{"formula": "gaseous Ga(SiH3)2", "case": "name: bis(silyl)gallium", "xc": "G0W0@ωB97X-D3(BJ)//ωB97X-D3(BJ)", "remark": "not checked against measurements", "E_B of occupied level 7 (numbered from the HOMO, degenerate levels grouped) [eV]": 17.7, "E_B of occupied level 8 (numbered from the HOMO, degenerate levels grouped) [eV]": 18.0, "E_B of occupied level 9 (numbered from the HOMO, degenerate levels grouped) [eV]": 26.1}
{"formula": "gaseous RhH(OAc)2", "case": "name: bis(acetato)hydridorhodium", "xc": "G0W0@ωB97X-D3(BJ)//ωB97X-D3(BJ)", "remark": "not checked against measurements", "E_B of occupied level 7 (numbered from the HOMO, degenerate levels grouped) [eV]": 12.7, "E_B of occupied level 8 (numbered from the HOMO, degenerate levels grouped) [eV]": 13.0, "E_B of occupied level 9 (numbered from the HOMO, degenerate levels grouped) [eV]": 14.3, "E_B of occupied level 10 (numbered from the HOMO, degenerate levels grouped) [eV]": 14.7, "E_B of occupied level 11 (numbered from the HOMO, degenerate levels grouped) [eV]": 16.2, "E_B of occupied level 12 (numbered from the HOMO, degenerate levels grouped) [eV]": 16.4}
{"formula": "gaseous TaCl2Br3", "case": "name: tribromodichlorotantalum", "xc": "G0W0@ωB97X-D3(BJ)//ωB97X-D3(BJ)", "remark": "not checked against measurements", "E_B of occupied level 7 (numbered from the HOMO, degenerate levels grouped) [eV]": 13.3, "E_B of occupied level 8 (numbered from the HOMO, degenerate levels grouped) [eV]": 13.4, "E_B of occupied level 9 (numbered from the HOMO, degenerate levels grouped) [eV]": 13.7, "E_B of occupied level 10 (numbered from the HOMO, degenerate levels grouped) [eV]": 14.0, "E_B of occupied level 11 (numbered from the HOMO, degenerate levels grouped) [eV]": 14.6, "E_B of occupied level 12 (numbered from the HOMO, degenerate levels grouped) [eV]": 24.0}
{"formula": "gaseous TaCl4(OSiMe3)", "case": "name: tetrachloro(trimethylsiloxo)tantalum", "xc": "G0W0@ωB97X-D3(BJ)//ωB97X-D3(BJ)", "remark": "not checked against measurements", "E_B of occupied level 7 (numbered from the HOMO, degenerate levels grouped) [eV]": 12.6, "E_B of occupied level 8 (numbered from the HOMO, degenerate levels grouped) [eV]": 12.9, "E_B of occupied level 9 (numbered from the HOMO, degenerate levels grouped) [eV]": 13.1, "E_B of occupied level 10 (numbered from the HOMO, degenerate levels grouped) [eV]": 13.6, "E_B of occupied level 11 (numbered from the HOMO, degenerate levels grouped) [eV]": 14.0, "E_B of occupied level 12 (numbered from the HOMO, degenerate levels grouped) [eV]": 14.1}
{"formula": "gaseous SiF4(NMe3)", "case": "name: tetrafluoro(trimethylamine)silicon", "xc": "G0W0@ωB97X-D3(BJ)//ωB97X-D3(BJ)", "E_B of occupied level 7 (numbered from the HOMO, degenerate levels grouped) [eV]": 15.8, "E_B of occupied level 8 (numbered from the HOMO, degenerate levels grouped) [eV]": 16.2, "E_B of occupied level 9 (numbered from the HOMO, degenerate levels grouped) [eV]": 17.3, "E_B of occupied level 10 (numbered from the HOMO, degenerate levels grouped) [eV]": 17.7, "E_B of occupied level 11 (numbered from the HOMO, degenerate levels grouped) [eV]": 18.3, "E_B of occupied level 12 (numbered from the HOMO, degenerate levels grouped) [eV]": 19.6}
{"formula": "gaseous Cr(CO)6", "case": "name: hexacarbonylchromium", "xc": "G0W0@ωB97X-D3(BJ)//ωB97X-D3(BJ)", "remark": "not checked against measurements", "E_B of occupied level 7 (numbered from the HOMO, degenerate levels grouped) [eV]": 19.0, "E_B of occupied level 8 (numbered from the HOMO, degenerate levels grouped) [eV]": 19.9, "E_B of occupied level 9 (numbered from the HOMO, degenerate levels grouped) [eV]": 34.9}
{"formula": "gaseous Ru(C2H4)", "case": "name: (ethylene)ruthenium", "xc": "G0W0@ωB97X-D3(BJ)//ωB97X-D3(BJ)", "remark": "not checked against measurements", "E_B of occupied level 7 (numbered from the HOMO, degenerate levels grouped) [eV]": 8.8, "E_B of occupied level 8 (numbered from the HOMO, degenerate levels grouped) [eV]": 10.0, "E_B of occupied level 9 (numbered from the HOMO, degenerate levels grouped) [eV]": 10.1, "E_B of occupied level 10 (numbered from the HOMO, degenerate levels grouped) [eV]": 12.3, "E_B of occupied level 11 (numbered from the HOMO, degenerate levels grouped) [eV]": 14.0, "E_B of occupied level 12 (numbered from the HOMO, degenerate levels grouped) [eV]": 15.2}
{"formula": "gaseous MoCp2F", "case": "name: bis(cyclopentadienyl)fluoromolybdenum", "xc": "G0W0@ωB97X-D3(BJ)//ωB97X-D3(BJ)", "remark": "not checked against measurements", "E_B of occupied level 7 (numbered from the HOMO, degenerate levels grouped) [eV]": 9.7, "E_B of occupied level 8 (numbered from the HOMO, degenerate levels grouped) [eV]": 10.0, "E_B of occupied level 9 (numbered from the HOMO, degenerate levels grouped) [eV]": 11.9, "E_B of occupied level 10 (numbered from the HOMO, degenerate levels grouped) [eV]": 12.3, "E_B of occupied level 11 (numbered from the HOMO, degenerate levels grouped) [eV]": 12.5, "E_B of occupied level 12 (numbered from the HOMO, degenerate levels grouped) [eV]": 12.8}
{"formula": "gaseous Co(SiCl3)(CO)3", "case": "name: tricarbonyl(trichlorosilyl)cobalt", "xc": "G0W0@ωB97X-D3(BJ)//ωB97X-D3(BJ)", "remark": "not checked against measurements", "E_B of occupied level 7 (numbered from the HOMO, degenerate levels grouped) [eV]": 12.3, "E_B of occupied level 8 (numbered from the HOMO, degenerate levels grouped) [eV]": 12.9, "E_B of occupied level 9 (numbered from the HOMO, degenerate levels grouped) [eV]": 13.6, "E_B of occupied level 10 (numbered from the HOMO, degenerate levels grouped) [eV]": 14.4, "E_B of occupied level 11 (numbered from the HOMO, degenerate levels grouped) [eV]": 14.7, "E_B of occupied level 12 (numbered from the HOMO, degenerate levels grouped) [eV]": 15.3}
{"formula": "gaseous FeI(CO)4", "case": "name: tetracarbonyliodoiron", "xc": "G0W0@ωB97X-D3(BJ)//ωB97X-D3(BJ)", "remark": "not checked against measurements", "E_B of occupied level 7 (numbered from the HOMO, degenerate levels grouped) [eV]": 9.4, "E_B of occupied level 8 (numbered from the HOMO, degenerate levels grouped) [eV]": 9.9, "E_B of occupied level 9 (numbered from the HOMO, degenerate levels grouped) [eV]": 9.9, "E_B of occupied level 10 (numbered from the HOMO, degenerate levels grouped) [eV]": 10.0, "E_B of occupied level 11 (numbered from the HOMO, degenerate levels grouped) [eV]": 10.1, "E_B of occupied level 12 (numbered from the HOMO, degenerate levels grouped) [eV]": 10.3}
{"formula": "gaseous SiCl(NCO)", "case": "name: chloro(isocyanato)silicon", "xc": "G0W0@ωB97X-D3(BJ)//ωB97X-D3(BJ)", "E_B of occupied level 7 (numbered from the HOMO, degenerate levels grouped) [eV]": 16.5, "E_B of occupied level 8 (numbered from the HOMO, degenerate levels grouped) [eV]": 17.9}
{"formula": "gaseous SeH(iPr)", "case": "name: hydrido(isopropyl)selenium", "xc": "G0W0@ωB97X-D3(BJ)//ωB97X-D3(BJ)", "E_B of occupied level 7 (numbered from the HOMO, degenerate levels grouped) [eV]": 14.7, "E_B of occupied level 8 (numbered from the HOMO, degenerate levels grouped) [eV]": 15.4, "E_B of occupied level 9 (numbered from the HOMO, degenerate levels grouped) [eV]": 16.1, "E_B of occupied level 10 (numbered from the HOMO, degenerate levels grouped) [eV]": 19.2}
{"formula": "gaseous ReMe3", "case": "name: trimethylrhenium", "xc": "G0W0@ωB97X-D3(BJ)//ωB97X-D3(BJ)", "remark": "not checked against measurements", "E_B of occupied level 7 (numbered from the HOMO, degenerate levels grouped) [eV]": 11.5, "E_B of occupied level 8 (numbered from the HOMO, degenerate levels grouped) [eV]": 13.8, "E_B of occupied level 9 (numbered from the HOMO, degenerate levels grouped) [eV]": 14.1, "E_B of occupied level 10 (numbered from the HOMO, degenerate levels grouped) [eV]": 14.4, "E_B of occupied level 11 (numbered from the HOMO, degenerate levels grouped) [eV]": 21.9}
{"formula": "gaseous CoF(CO)3", "case": "name: tricarbonylfluorocobalt", "xc": "G0W0@ωB97X-D3(BJ)//ωB97X-D3(BJ)", "remark": "not checked against measurements; a ground state's spin is unsure", "E_B of occupied level 7 (numbered from the HOMO, degenerate levels grouped) [eV]": 13.1, "E_B of occupied level 8 (numbered from the HOMO, degenerate levels grouped) [eV]": 13.5, "E_B of occupied level 9 (numbered from the HOMO, degenerate levels grouped) [eV]": 15.5, "E_B of occupied level 10 (numbered from the HOMO, degenerate levels grouped) [eV]": 15.9, "E_B of occupied level 11 (numbered from the HOMO, degenerate levels grouped) [eV]": 17.1, "E_B of occupied level 12 (numbered from the HOMO, degenerate levels grouped) [eV]": 17.4}
{"formula": "gaseous PF2", "case": "name: phosphorus difluoride", "xc": "G0W0@ωB97X-D3(BJ)//ωB97X-D3(BJ)", "remark": "not checked against measurements", "E_B of occupied level 7 (numbered from the HOMO, degenerate levels grouped) [eV]": 17.7, "E_B of occupied level 8 (numbered from the HOMO, degenerate levels grouped) [eV]": 18.8, "E_B of occupied level 9 (numbered from the HOMO, degenerate levels grouped) [eV]": 21.4, "E_B of occupied level 10 (numbered from the HOMO, degenerate levels grouped) [eV]": 22.3, "E_B of occupied level 11 (numbered from the HOMO, degenerate levels grouped) [eV]": 38.2, "E_B of occupied level 12 (numbered from the HOMO, degenerate levels grouped) [eV]": 38.9}
{"formula": "gaseous MoCl2(PMe3)2", "case": "name: dichlorobis(trimethylphosphine)molybdenum", "xc": "G0W0@ωB97X-D3(BJ)//ωB97X-D3(BJ)", "remark": "not checked against measurements; a ground state's spin is unsure", "E_B of occupied level 7 (numbered from the HOMO, degenerate levels grouped) [eV]": 9.8, "E_B of occupied level 8 (numbered from the HOMO, degenerate levels grouped) [eV]": 10.1, "E_B of occupied level 9 (numbered from the HOMO, degenerate levels grouped) [eV]": 10.2, "E_B of occupied level 10 (numbered from the HOMO, degenerate levels grouped) [eV]": 10.4, "E_B of occupied level 11 (numbered from the HOMO, degenerate levels grouped) [eV]": 10.4, "E_B of occupied level 12 (numbered from the HOMO, degenerate levels grouped) [eV]": 10.6}
{"formula": "gaseous PH2(CF3)", "case": "name: (trifluoromethyl)phosphine", "xc": "G0W0@ωB97X-D3(BJ)//ωB97X-D3(BJ)", "E_B of occupied level 7 (numbered from the HOMO, degenerate levels grouped) [eV]": 18.6}
{"formula": "gaseous WF3Cl", "case": "name: chlorotrifluorotungsten", "xc": "G0W0@ωB97X-D3(BJ)//ωB97X-D3(BJ)", "remark": "not checked against measurements; a ground state's spin is unsure", "E_B of occupied level 7 (numbered from the HOMO, degenerate levels grouped) [eV]": 16.4, "E_B of occupied level 8 (numbered from the HOMO, degenerate levels grouped) [eV]": 16.9, "E_B of occupied level 9 (numbered from the HOMO, degenerate levels grouped) [eV]": 17.5, "E_B of occupied level 10 (numbered from the HOMO, degenerate levels grouped) [eV]": 18.5, "E_B of occupied level 11 (numbered from the HOMO, degenerate levels grouped) [eV]": 25.8, "E_B of occupied level 12 (numbered from the HOMO, degenerate levels grouped) [eV]": 36.8}
{"formula": "gaseous Ir(allyl)", "case": "name: (allyl)iridium", "xc": "G0W0@ωB97X-D3(BJ)//ωB97X-D3(BJ)", "remark": "not checked against measurements", "E_B of occupied level 7 (numbered from the HOMO, degenerate levels grouped) [eV]": 13.0, "E_B of occupied level 8 (numbered from the HOMO, degenerate levels grouped) [eV]": 14.1, "E_B of occupied level 9 (numbered from the HOMO, degenerate levels grouped) [eV]": 14.6, "E_B of occupied level 10 (numbered from the HOMO, degenerate levels grouped) [eV]": 16.3, "E_B of occupied level 11 (numbered from the HOMO, degenerate levels grouped) [eV]": 18.6, "E_B of occupied level 12 (numbered from the HOMO, degenerate levels grouped) [eV]": 21.6}
{"formula": "gaseous CuCl2", "case": "name: copper dichloride", "xc": "G0W0@ωB97X-D3(BJ)//ωB97X-D3(BJ)", "remark": "not checked against measurements", "E_B of occupied level 7 (numbered from the HOMO, degenerate levels grouped) [eV]": 12.5, "E_B of occupied level 8 (numbered from the HOMO, degenerate levels grouped) [eV]": 12.6, "E_B of occupied level 9 (numbered from the HOMO, degenerate levels grouped) [eV]": 13.1, "E_B of occupied level 10 (numbered from the HOMO, degenerate levels grouped) [eV]": 13.9, "E_B of occupied level 11 (numbered from the HOMO, degenerate levels grouped) [eV]": 14.4, "E_B of occupied level 12 (numbered from the HOMO, degenerate levels grouped) [eV]": 14.5}
{"formula": "gaseous WCl5(NEtMe)", "case": "name: pentachloro(ethylmethylamido)tungsten", "xc": "G0W0@ωB97X-D3(BJ)//ωB97X-D3(BJ)", "remark": "not checked against measurements", "E_B of occupied level 7 (numbered from the HOMO, degenerate levels grouped) [eV]": 13.3, "E_B of occupied level 8 (numbered from the HOMO, degenerate levels grouped) [eV]": 13.4, "E_B of occupied level 9 (numbered from the HOMO, degenerate levels grouped) [eV]": 13.8, "E_B of occupied level 10 (numbered from the HOMO, degenerate levels grouped) [eV]": 13.9, "E_B of occupied level 11 (numbered from the HOMO, degenerate levels grouped) [eV]": 14.2, "E_B of occupied level 12 (numbered from the HOMO, degenerate levels grouped) [eV]": 14.4}
{"formula": "gaseous SiMe3(iBu)", "case": "name: isobutyltrimethylsilane", "xc": "G0W0@ωB97X-D3(BJ)//ωB97X-D3(BJ)", "E_B of occupied level 7 (numbered from the HOMO, degenerate levels grouped) [eV]": 13.7, "E_B of occupied level 8 (numbered from the HOMO, degenerate levels grouped) [eV]": 14.1, "E_B of occupied level 9 (numbered from the HOMO, degenerate levels grouped) [eV]": 14.5, "E_B of occupied level 10 (numbered from the HOMO, degenerate levels grouped) [eV]": 15.1, "E_B of occupied level 11 (numbered from the HOMO, degenerate levels grouped) [eV]": 15.4, "E_B of occupied level 12 (numbered from the HOMO, degenerate levels grouped) [eV]": 16.0}
{"formula": "gaseous InMe(NEtMe)", "case": "name: (ethylmethylamido)(methyl)indium", "xc": "G0W0@ωB97X-D3(BJ)//ωB97X-D3(BJ)", "remark": "not checked against measurements", "E_B of occupied level 7 (numbered from the HOMO, degenerate levels grouped) [eV]": 12.5, "E_B of occupied level 8 (numbered from the HOMO, degenerate levels grouped) [eV]": 13.2, "E_B of occupied level 9 (numbered from the HOMO, degenerate levels grouped) [eV]": 13.8, "E_B of occupied level 10 (numbered from the HOMO, degenerate levels grouped) [eV]": 14.2, "E_B of occupied level 11 (numbered from the HOMO, degenerate levels grouped) [eV]": 15.1, "E_B of occupied level 12 (numbered from the HOMO, degenerate levels grouped) [eV]": 15.6}
{"formula": "gaseous WCl5(NMe3)", "case": "name: pentachloro(trimethylamine)tungsten", "xc": "G0W0@ωB97X-D3(BJ)//ωB97X-D3(BJ)", "remark": "not checked against measurements", "E_B of occupied level 7 (numbered from the HOMO, degenerate levels grouped) [eV]": 12.2, "E_B of occupied level 8 (numbered from the HOMO, degenerate levels grouped) [eV]": 12.5, "E_B of occupied level 9 (numbered from the HOMO, degenerate levels grouped) [eV]": 12.8, "E_B of occupied level 10 (numbered from the HOMO, degenerate levels grouped) [eV]": 12.8, "E_B of occupied level 11 (numbered from the HOMO, degenerate levels grouped) [eV]": 13.1, "E_B of occupied level 12 (numbered from the HOMO, degenerate levels grouped) [eV]": 13.5}